Computed values

monoclinic ZrO₂, complex of a Nb-on-Zr substitution and a Ga-on-Zr substitution, charge -1, spin 1/2, about C1 symmetry, nucleus: O with 3 Zr at 2.15 to 2.27 Å and 1 Nb at 2.25 Å, 2.25 Å from the atom with the most spin / HSE / ¹⁷O Fermi contact term: 0.96 MHz / anisotropic ¹⁷O hyperfine coupling constant b (A∥ = a + 2b): -2.48 MHz / eQV_zz/h at the ¹⁷O nucleus: 0.75 MHz / asymmetry parameter η: 0.69 / net spin within the atom's Voronoi cell: 0.020 electrons / N_p↑ − N_p↓ in the atom's PAW sphere: 0.003 electrons
the aqueous cleavage of the Si-Ge bond of Si(GeH3)2(OH)-GeH3 (a cluster model of SiGe) by OH⁻ with N(CH3)4⁺, 3 further explicit waters, etchant at 1 mol/L, its parts already together, associative path / ωB97M-V/SMD//B3LYP-D4 (remark: this method missed its lab check; in ωB97M-V/SMD it lies below a neighboring minimum, so is no barrier from that side; the vibrations don't confirm a saddle) / ΔG(isolated reactants → transition state 2) for cleavage of the Si–Ge bond at 25 °C: -5.3 kJ mol⁻¹
the second intermediate in the aqueous cleavage of the Si-O bond of Si(OH)3-OSi(OSiH3)3 (a cluster model of SiO2) by water, 3 further explicit waters, in pure water, associative path; at this point: adduct / ωB97M-V/SMD//B3LYP-D4 / WBI of the Si–O bond to the leaving group: 0.49 / intrinsic atomic orbital (IAO) charge on the Si center: 1.87 e / IAO partial charge of the leaving oxygen atom: -1.01 e
SnF₄ (001), top Sn atom (originally bonded to 6 F) carrying 1 NH2 (the surface has 1 F fewer), in-plane supercell area: 1.65 nm2 / r2SCAN+rVV10 / atomic charge of Sn from Bader analysis: 2.76 e / Σq_Bader over the ligands: -0.41 e / Δz of the Sn atom (positive outward): 0.05 Å / shortest Sn–surface bond length: 2.05 Å / number of surface bonds retained by the Sn atom: 3
HfO₂ on (001) silicon, added N atom (bonded to 3 Si at 1.83 to 1.84 Å; 1.2 Å into the Si from the interface) at a Si dangling bond (backed by three Si) with N in place of the Si (charge 0; 1.2 Å into the Si from the interface) in a stack / HSE06 ΔSCF (remark: atoms' shifts narrowly missed their lab check; one small model of the interface) / N 1s peak position in binding energy (zero at the Si VBM, one-point experimental calibration): 396.84 eV
Cu(iPr-amd) adsorbed on Al-terminated θ-CuAl2(001) precovered with 0.5 iPr-amd per nm², 1.83 nm² cell, iPr-amd: N,N'-diisopropylacetamidinate / rev-vdW-DF2 / adsorbate net charge from Bader charge analysis: -1.30 e / Δφ on adsorption: -0.39 eV / ω_max of the adsorbate (harmonic): 3136 cm^-1
Ru grown by thermal ALD on Ru(10-15) with the Ru(Me-amd)2(CO)₂/O₂/H₂ sequence, doses: 10 Pa for 2 s then 100 Pa for 10 s then 100 Pa for 10 s, with 5 s purges, Me-amd: N,N'-dimethylacetamidinate / a mean-field microkinetic model on RPBE//rev-vdW-DF2 (worse than guessing on published processes) (remark: this model missed its lab check; every site acts as a step edge in the model; the precursor already loosens a ligand as it lands; the model has no sink for the precursor's carbon, so any that stays limits growth; unlimited, CVD-like growth from an endless supply of gas) / net growth per cycle (GPC) of Ru at 100 °C: 0.22 atoms/nm²
GaN(0001), with three Cl for every four top Ga atoms, etch step *GaCl + *N + HF(g) + HF(g) → *GaCl-F + *N-H + HF(g), where F is shared with Ga and Ga (HF splitting its H-F bond over GaCl and N, with a second HF as the proton's relay), at a site where one N atom starts bonded to Ga at 1.93, Ga at 1.94, Ga at 1.95, Ga at 1.98 Å, 1.05 nm² cell / rev-vdW-DF2//r2SCAN+rVV10 (remark: not checked against measurements; a better way to the gas may need less; other bonds change too; the polar slab has an unscreened field; the product isn't quite the equation's) / E_des of the gaseous product: 0.08 eV
InGaZnO4 (space group P2/m), W on In's site next to interstitial F, Ga and Zn ordered in rows, charge +1, spin 1/2, on the In site with 6 O at a mean 2.19 Å, about Cs symmetry, nucleus: In with 6 O at 2.12 to 2.32 Å, 3.32 Å from the atom with the most spin, mean of 2 alike / HSE (remark: sensitive to the k-mesh; rough, as it's sensitive to the k-mesh; the isotropic part lacks core polarization) / ¹¹⁵In hyperfine A-tensor eigenvalue with the smallest absolute value: 19.4 MHz / indium-115 hyperfine tensor eigenvalue with the second-largest absolute value: 19.4 MHz / largest-magnitude principal value of the ¹¹⁵In hyperfine tensor: 20.9 MHz
Ga-Zn-O in the amorphous phase (Ga:Zn at. ratio 5:1), Ga atom (with a share of the trapped electrons; neighbours O at 1.92, 1.98 and 2.09 Å; nearest metal Zn at 2.47 Å; 3.84 Å from the defect) at interstitial H (charge -1; as a hydroxyl; nearest metals Ga at 2.5 Å, Zn at 2.6 Å, Ga at 2.7 Å, Zn at 2.8 Å and Ga at 3.0 Å) / LAK ΔSCF on r2SCAN geometries (remark: not checked against measurements; a learned potential made the glass; metals trap two of the electrons; without the cell's charged background, about 0.2 eV higher per unit of positive charge) / Ga 2p XPS binding energy shift vs. the mean over Ga atoms in the defect-free film: -0.54 eV
initially bare α-MoO3(010), after adsorbing 5.4 HF per nm², 1.29 nm² cell / r2SCAN+rVV10 (remark: a rebuilt layer, which a real surface needn't reach; the slab may be too thin) / highest occupied state of the slab's upper half relative to the vacuum level: -8.38 eV / local LUMO energy in the slab's upper half (vacuum level as zero): -5.72 eV
clean Cu(111) surface, Pt atom (in C8H13Pt; bonded to 7 C, and to 3 Cu of the surface) of the adsorbed product of the step Pt(MeCp)Me3 → Pt(MeCp)Me2* + Me*, adsorbed at a surface density of 1.14 × 10¹⁴ per cm² / r2SCAN ΔSCF on r2SCAN+rVV10 geometries (remark: not checked against measurements; the product may have lower forms; less sure for a transition metal in a compound) / core-level Pt 4f7/2 binding-energy shift (relative to Pt bonded to 8 C in gaseous Pt(MeCp)Me3, after adding the adsorbate-free surface's work function): -1.48 eV / initial-state part of the Pt 4f7/2 shift (relative to Pt bonded to 8 C in gaseous Pt(MeCp)Me3, after adding the adsorbate-free surface's work function): 1.20 eV / final-state (screening) part of the Pt 4f7/2 shift (relative to Pt bonded to 8 C in gaseous Pt(MeCp)Me3, after adding the adsorbate-free surface's work function): -2.68 eV
hydroxylated (001) face of monoclinic-phase HfO₂ bearing 7.6 bridging OH groups per square nanometer, surface O atom (bonded to 2 Hf, and to Zr of the adsorbate; 0.5 Å below the adsorbate-free surface's top heavy atom; one of 2 alike) beside the adsorbed product of the step O-H* + ZrCp(NMe2)3 → O-Zr(C5H5)(NMe2)2* + HNMe2, adsorbed at a surface density of 0.95 × 10¹⁴ per cm² / r2SCAN ΔSCF on r2SCAN+rVV10 geometries (remark: its lab check passed, but had no case like this; the product may have lower forms) / E_B(O 1s) (adsorbate-free surface E_vac = 0, calibrated to one experimental line): 534.91 eV / E_B(O 1s) − E_B(substrate O 1s): -0.40 eV / initial-state O 1s chemical shift referenced to the substrate signal: -0.30 eV / relaxation contribution to the O 1s chemical shift with respect to the substrate peak: -0.10 eV
breaking of the Sc-N bond in a cluster model of ScN, ScF₂(H₂O)-NHSc(OH)₂(H₂O), on reaction with HF₂⁻ in the aqueous phase, with 3 extra explicit water molecules and 1 M etchant, route where the new group first attaches to the metal / PBE0-D3(BJ)/SMD//B3LYP-D4 (remark: this method missed its lab check; the metal has fewer neighbors than in many solids, so may react far more easily than its film; the metal may hold too few waters; ωB97M-V's barriers on metals are below measured ones; forms with a further bridge, which can be much lower, were left out) / Gibbs energy of activation at 25 °C taken as the largest increase from the reactants or any preceding minimum: 35.7 kJ mol⁻¹ / per-bond log10 TST rate (rate in s⁻¹) for 1 M etchant at T = 25 °C: 6.5
initially bare Nb(110), after adsorbing 3.3 Br per nm², reaction HBr(g) → Br(surface) + 1/2 H2(g), 0.92 nm² cell / rev-vdW-DF2//r2SCAN+rVV10 (remark: r2SCAN+rVV10 missed its lab check) / cumulative average reaction energy up to this coverage, starting from zero: -2.78 eV
non-crystalline In–Ga–Zn oxide with [In]:[Ga]:[Zn] = 3:2:1, O atom (bonded to 2 In and 1 Ga at 1.80 to 2.18 Å), quenched, defect-free, sample ID 8 / HSE06 on r2SCAN geometries (remark: such values missed their lab check; a learned potential made the glass) / C_Q(¹⁷O): 5.51 MHz
short-circuited TaC(110)/wurtzite AlN(0001)/TaC(110) capacitor, 8 cation planes thick, rock-salt TaC strained to fit the film, abrupt single-domain model, at the interface that the polarization points toward / r2SCAN+rVV10 (remark: not checked against measurements; an electrode reconstructed) / Al(film)–C(electrode) contacts per unit interface area: 6.0 per nm² / smallest interatomic separation between film-side Al and electrode-side C: 2.10 Å / average length of interfacial contacts between Al atoms of the film and C atoms of the electrode: 2.19 Å / Al(film)–Ta(electrode) contacts per unit interface area: 19.2 per nm² / smallest interatomic separation between film-side Al and electrode-side Ta: 2.65 Å / average length of interfacial contacts between Al atoms of the film and Ta atoms of the electrode: 3.01 Å
BN (space group F-43m), Au-on-B substitution, Δμ_i = 0 for all elements, relative to the elemental phases / r2SCAN with HSE06 band edges (remark: not converged with the cell's size; not checked against measurements) / energy of defect formation with the Fermi level at the gap centre: 14.86 eV / q minimizing the formation energy E_f(q) at E_F = E_g/2 above the VBM: 0.00 e
diamond cubic Si (space group Fd-3m), complex of substitutional In and substitutional Au, charge 0, spin 1, about C3v symmetry, nucleus: In with 3 Si at 2.54 Å and 1 Au at 2.75 Å, part of the defect, 2.75 Å from the atom with the most spin / r2SCAN on HSE06 geometries (remark: the ground state is unsure) / net spin within the atom's Voronoi cell: 0.020 electrons
bare (110)-oriented RuO₂ surface, ordered monolayer of the thiol C18H38S (R-SH → RS* + H*, R = octadecyl, H* on a surface anion) / r2SCAN+rVV10 on rev-vdW-DF2 geometries (remark: this kind of calculation missed its lab check; r2SCAN+rVV10's magnetism here may be an artefact; at one density or more, without spin, though the layer may be magnetic) / optimal packing density among 2.55, 3.4 and 5.1 (lowest energy per molecule): 2.55 molecules/nm²
cubic CdTe, Cl-on-Te substitution, most stable configuration of each charge state / r²SCAN (remark: not checked against measurements) / charge-state +1 relaxation volume, Fermi level pinned to the valence band edge: -1.9 Å^3 / ΔV_rel (q = +1, E_F = E_C): 10.9 Å^3 / change in formation energy per unit tensile biaxial strain in the (001) plane for charge state +1 with the Fermi level at the valence band maximum: 3 meV/% / slope of defect formation energy vs. tensile strain, uniaxial stress along [110], charge +1, Fermi level at the valence band edge: 2 meV/%
the gas-phase ligand exchange Co(CH2CHCH2)(CO)3 + SiCl4 → CoCl(CO)3 + SiCl3CH2CHCH2 / PW6B95-D3(BJ)//ωB97X-D3(BJ) (remark: not checked against measurements) / ΔH_TS (T = 298 K, triplet, step 2/2, rel. to separated reactants): 53.4 kJ mol⁻¹
α-quartz GeO₂ (space group P3₁21), Mg-on-Ge substitution, charge -1, spin 1/2, about C2 symmetry, nucleus: Ge with 4 O at 1.74 to 1.75 Å, 3.74 Å from the atom with the most spin, mean of 2 alike / r2SCAN on HSE06 geometries (remark: the isotropic part lacks core polarization) / isotropic ⁷³Ge hyperfine constant: 0.70 MHz / ⁷³Ge axial hyperfine parameter b (defined by A∥ = a + 2b): -0.04 MHz
A-type La₂O₃, complex of the O vacancy and a Hf-on-La substitution, most stable configuration of each charge state / DD-r2SCAN (remark: not checked against measurements) / charge-state +2 relaxation volume, Fermi level pinned to the valence band edge: -8.2 Å^3 / ΔV_rel (q = +2, E_F = E_C): -7.3 Å^3
elementary step SiClF₂* → SiClF* + F* on the Si-terminated ZrSi₂(021) surface, axes c < a < b / harmonic transition-state theory on rev-vdW-DF2 (remark: this method missed its lab check on barriers) / log₁₀ of the forward rate constant k_f (s⁻¹) at 200 °C: 2.6 / log₁₀ of the forward rate constant k_f (s⁻¹) at 300 °C: 4.3 / log₁₀ of the forward rate constant k_f (s⁻¹) at 400 °C: 5.5 / log10(k_rev/s⁻¹) at 300 °C, per site at unit coverages: 3.7
HfZrO4 (space group Cmmm), Re on Hf's site / r2SCAN with HSE06 band edges (remark: spin-orbit coupling matters here, and is left out; less sure for a partly filled d or f shell; the host's gap may be too narrow) / trap level E_t − E_v (1-/0): 4.29 eV / trap depth E_c − E_t (1-/0): 1.00 eV
clean (100) facet of the cubic polymorph of TaN (distorted structure), surface Ta atom (bonded to 5 N, and to N of the adsorbate; 0.5 Å below the adsorbate-free surface's top heavy atom) beside intact adsorbed N2, adsorbed at a surface density of 0.65 × 10¹⁴ per cm² / RPBE ΔSCF on r2SCAN+rVV10 geometries (remark: its lab check passed, but had no case like this; the thin slab distorts; the surface is metastable, as it has a lower form; the slab is probably too thin, so it may be 0.4 eV off) / E_B(Ta 4f7/2) − E_B(substrate Ta 4f7/2): -0.24 eV
SiC (space group P6₃mc), B substituting for Si at the Si core of an intrinsic (vacancy-type) Frank partial, 4H polytype, b = 1/4[0001], line direction ⟨11-20⟩, fault plane (0001), lowest-energy core found, one defect every 12.3 Å along the line / r²SCAN / B nearest-neighbour distance at the dislocation core (q = +1): 1.59 Å / net atomic charge of B at the dislocation core from Löwdin population analysis, charge state +1: 0.19 e / core-centre distance of the minimum-energy site, charge +1: 4.1 Å / excess Voronoi volume of its most stable site in the clean dislocation core, for charge state +1: 13.7 %
aqueous Ga-O scission with the HF/H₃O⁺ pair as the etchant (GaCl₂(H₂O)-OGa(OH)₂(H₂O) cluster for Ga₂O₃), 1 M pre-complexed etchant, +3 explicit H2O, new metal-ligand bond forms first / ωB97M-V/C-PCM//B3LYP-D4 (remark: this method missed its lab check; rough, as its top isn't a saddle; the metal has fewer neighbors than in many solids, so may react far more easily than its film; the metal may hold too few waters; ωB97M-V's barriers on metals are below measured ones; forms with a further bridge, which can be much lower, were left out) / Gibbs energy of activation at 25 °C taken as the largest increase from the reactants or any preceding minimum: 25.6 kJ mol⁻¹ / log10 k (Eyring, per bond, k in s⁻¹, 25 °C, 1 M preassociated etchant): 8.3
zinc-blende AlAs (space group F-43m), Cr-on-Al substitution, charge state -1, 4 unpaired electrons / r²SCAN / smallest eigenvalue of the on-site force-constant matrix of Cr: 6.8 eV/Å² / on-site IFC of Cr (intermediate axis): 9.0 eV/Å² / Cr self-force constant along the stiffest principal axis: 9.0 eV/Å²
amorphous Ga-Zn oxide (Ga:Zn = 1:5), Zn atom (bonded to 4 O; 3.09 Å from the defect) at an O vacancy (charge +2; the missing O was bonded to 4 Zn; nearest metals Zn at 1.6 Å, Zn at 1.9 Å, Zn at 2.2 Å, Zn at 2.5 Å and Zn at 3.1 Å) / r²SCAN (remark: such values missed their lab check; a learned potential made the glass; includes a lasting rearrangement of the glass) / C_Q (e²qQ/h) of ⁶⁷Zn: 38.9 MHz / electric field gradient asymmetry parameter: 0.38
gas-phase oxidative addition IrCp + CH3OH → IrH(CH3O)Cp / CCSD(T)//ωB97X-D3(BJ) (remark: the same calculation in ωB97M-V missed its lab check on transition metals' reaction enthalpies; strong spin-orbit coupling is left out) / heat of reaction ΔH at 298 K: -292.5 kJ mol⁻¹